First-principles data

Task: estimate the rev-vdW-DF2 result for the band of the bend of OH bonded to Si (mixed with the motion of the slab's own bonds; one mode per cell) at the reacting site after the step O-SiMe3* + SiH2Cl2 → O-SiH2Cl* + SiMe3Cl (earlier: SiMe3(NMe2) binds at O-H and loses NMe2 as HNMe2) on α-cristobalite SiO2(101) with 4.9 single silanols per nm² (1.6 nm² cell) (remark: such values missed their lab check in r2SCAN+rVV10; the product may have lower forms; less sure, as it couples to atoms that were held).
Answer: harmonic wavenumber 839 cm-1